Simulation summary

Crystal & Space group & Case & Theory & Remark & Result \\
\hline
Ca$_4$Sn$_2$S$_3$O$_5$ & Pm, No. 6 & +1% biaxial strain parallel to (001) & WC & doubtful & hole effective mass (harmonic mean over directions) 0.773 m_e \\
MgGeS$_3$ & C2/c, No. 15 & - & TASK & - & computed band gap 2.5 eV \\
NpAsTe & P4/nmm & - & HSE & - & net spin moment 1.2 μB per atom \\
MgZnPbCrO6 & R3 & - & HSE & doubtful: it includes the strain energy of another functional's geometry & formation enthalpy -1.5 eV per atom \\
In$_6$GaBi & P4/mmm, No. 123 & -3% biaxial strain parallel to (100) & GGA-PBEsol & - & mean atomic volume 25 Å^3/atom \\
V$_2$MoO$_8$ & Cmm2, No. 35 & - & r²SCAN & doubtful: two programs disagree under PBEsol & R(589 nm) 25.54 %; index of refraction n for 589 nm light 3.037; k (193 nm) 1.389 \\
SrCuSeF & P4/nmm, No. 129 & (001) plane strained biaxially by +1.5%, remaining dimensions unchanged & HLE17 & - & median ħω of optical transitions 6.261 eV \\
YRh$_2$AlGe & P4/nmm, No. 129 & - & SevenNet-0 (machine-learned potential) & - & bulk elastic modulus 131 GPa \\
AgIn$_2$F$_7$ & R$\bar{3}$m, No. 166 & - & r²SCAN & - & lattice parameter a 3.812 Å; length of lattice vector c 31.78 Å; mass per unit volume 5.859 g/cm3; mean distance to the closest neighbouring atom 2.181 Å \\
MoFe$_2$Pt$_3$ & P4/mmm, No. 123 & -0.8% biaxial strain parallel to (001) & OFR2 & - & near-Fermi-level density of states (DOS, window half-width ≈ 0.2 eV) 0.652 states/eV per atom; spin polarization ratio near the Fermi energy -13.11 %; largest local magnetic moment (spin contribution) 2.970 μB \\
Li$_2$PtAl & F$\bar{4}$3m, No. 216 & - & GW (G0W0 from PBEsol) & - & computed band gap 0.0 eV \\
CoRuCu$_{10}$ & Cm, No. 8 & atomic ordering with Cm symmetry & GGA-PBEsol & - & mean atomic volume 11 Å^3/atom \\
W$_2$Ir$_3$Zn & P4/mmm, No. 123 & - & MACE-MPA-0 (machine-learned potential) & - & elastic stiffness coefficient c$_{44}$ 165.1 GPa; Hill-averaged Poisson ratio 0.270; polycrystalline P-wave velocity 5.123 km s⁻¹; isotropic aggregate V$_S$ 2.875 km s⁻¹; elastic-constant Debye temperature T$_D$ 388.0 K \\
Fe$_2$Pt & C2/m, No. 12 & at 9 GPa & MGGAC & - & near-Fermi-level density of states (DOS, window half-width ≈ 0.2 eV) 0.619 states/eV per atom; spin polarization ratio near the Fermi energy -57.89 %; largest local magnetic moment (spin contribution) 3.055 μB \\
Ti$_4$InAs$_3$ & P6$_3$/mmc, No. 194 & +3% biaxial strain parallel to (11$\bar{2}$0) & rSCAN & - & near-Fermi-level density of states (DOS, window half-width ≈ 0.4 eV) 0.665 states/eV per atom \\
Ca$_2$MgSbBi & Cmc2$_1$, No. 36 & - & GGA-PBEsol & - & lowest zone-center optical phonon frequency (negative if imaginary) 44.80 cm-1 \\
Sr2CuO3 & Immm & - & r²SCAN & - & near-Fermi-level density of states (DOS, window half-width ≈ 0.2 eV) 0.116 states/eV per atom \\
Ti2ReIr2CoAl2 & P-4m2 & - & r²SCAN & - & near-Fermi-level density of states (DOS, window half-width ≈ 0.2 eV) 0.372 states/eV per atom; spin polarization ratio near the Fermi energy 16.71 %; shear modulus (VRH average) 116.7 GPa; Young's modulus (Voigt–Reuss–Hill average) 298.2 GPa; elastic stiffness coefficient c$_{11}$ 396.3 GPa; elastic stiffness coefficient c$_{12}$ 111.5 GPa \\
Co2Ni3 & I4/mmm & - & PBEsol+DMFT & - & maximum dynamically screened moment of a d shell in the paramagnetic state 1.030 μB; largest instantaneous d-shell moment m$_{inst}$ 1.670 μB; quasiparticle mass enhancement factor m*/m$_b$ 2.399 \\
Sb₄SSeTe₄ & Cm & - & r2SCAN+rVV10 & - & effective mass of electrons 0.14 m_e \\
Ta2WN3 & P3 & -3% biaxial strain in the (0001) plane & r2SCAN+rVV10 & - & near-Fermi-level density of states (DOS, window half-width ≈ 0.4 eV) 0.382 states/eV per atom \\
NiAs-type scandium monotelluride & - & uniaxial strain ε = -2.4% along [11$\bar{2}$0] & HSE12s & - & near-Fermi-level density of states (DOS, window half-width ≈ 0.2 eV) 0.541 states/eV per atom; mean Fermi speed 4.769 10⁵ m/s \\
dizirconium silicide & I4/mcm, No. 140 & - & r²SCAN & - & near-Fermi-level density of states (DOS, window half-width ≈ 0.2 eV) 0.463 states/eV per atom \\
BaTiO3 & Amm2 & - & GGA-PBEsol & doubtful & hole effective mass (harmonic mean over directions) 1.205 m_e \\